Calculated properties

Within HSE06 hybrid DFT, a nickel substitutional on tin in SnF4 (tin fluoride) in I4/mmm, no. 139 is found to have a transition level ε(0/-1) measured from the VBM of 1.44 eV, a transition level ε(0/-1) measured down from the CBM of 4.23 eV, a transition level ε(-1/-2) measured from the VBM of 4.49 eV and a transition level ε(-1/-2) measured down from the CBM of 1.18 eV.